gas-phase dissociative ionization e⁻ + MoO2Cl2(SMe2) → MoO2Cl2⁺ + Me2S + 2 e⁻
functional: ωB97M-V//ωB97X-D3(BJ)
remark: not checked against measurements
thermochemical threshold energy at 0 K: 12.22 eV

otherwise clean Si(001)-2×1, with its top layer of Ge, reaction BH* → B* + H* (decomposition of an adsorbed fragment; the group's H moves to a surface Ge atom that is three or more bonds from its site) bridging neighbouring atoms of two dimers in one row (Ge and Ge), 2.36 nm² cell
functional: rev-vdW-DF2//r²SCAN+rVV10
remark: r2SCAN+rVV10 missed its lab check on barriers; a lower path may exist; a spin crossing wasn't calculated; a state with two lone dangling bonds may have a lower, spin-polarized form; the reference surface relaxed to a lower form; the surface rearranged as it relaxed
activation barrier: 2.40 eV

TiSi2 in Fddd, neutral Si vacancy, rich limits set by the pure elements or spontaneous vacancies, ignoring other compounds
functional: RPBE on r²SCAN geometries
remark: not checked against measurements
formation energy (Ti-rich): 1.56 eV
formation energy (Si-rich): 2.34 eV

rutile PdO$_2$
functional: optB88-vdW//rev-vdW-DF2
remark: not checked against measurements; counts from a falsely ferromagnetic state of an element; has imaginary modes; open d shells are described poorly without a U
formation energy: -0.49 eV/atom

HCl/anatase-TiO$_2$(101) (coverage 3.4 nm⁻², clean starting surface), in-plane supercell area: 1.16 nm2
functional: r²SCAN+rVV10
remark: from a provisional projection
mean ICOHP of the intact back bonds to O before the modification (surface Ti bonded to 1 Cl of the added atoms): -4.78 eV
mean ICOHP of the intact back bonds to O after the modification (surface Ti bonded to 1 Cl of the added atoms): -3.99 eV

pair of neutral Sc and Co atoms in vacuum, lowest-energy state found, zero impact parameter, as a function of c.m. collision energy
functional: scalar-relativistic ωB97M-V
remark: not checked against measurements
distance of closest approach (at 1 eV): 1.507 Å
distance of closest approach (at 3 eV): 1.418 Å
distance of closest approach (at 10 eV): 1.274 Å
distance of closest approach (at 30 eV): 1.105 Å
distance of closest approach (at 100 eV): 0.886 Å
distance of closest approach (at 300 eV): 0.691 Å

tetragonal SrCd$_2$Ge$_2$ in I4/mmm, cell and coordinates from the r²SCAN meta-GGA
functional: r²SCAN + Boltzmann transport with a constant mean free path
remark: not checked against measurements
transverse orbital magnetoresistance Δρ/ρ (averaged over three axes, with field times mean free path at 100 T nm): 2.8 %
transverse orbital magnetoresistance Δρ/ρ (averaged over three axes, with field times mean free path at 1000 T nm): 69 %
longitudinal orbital magnetoresistance Δρ/ρ (averaged over three axes, with field times mean free path at 100 T nm): 1.5 %
longitudinal orbital magnetoresistance Δρ/ρ (averaged over three axes, with field times mean free path at 1000 T nm): 16 %

gas-phase dissociative ionization e⁻ + ZnCl(Me-amd) → ZnCl + Me-amd⁺ (rearranged) + 2 e⁻, Me-amd: N,N'-dimethylacetamidinato
functional: ωB97M-V//ωB97X-D3(BJ)
remark: not checked against measurements
thermochemical threshold energy at 0 K: 11.88 eV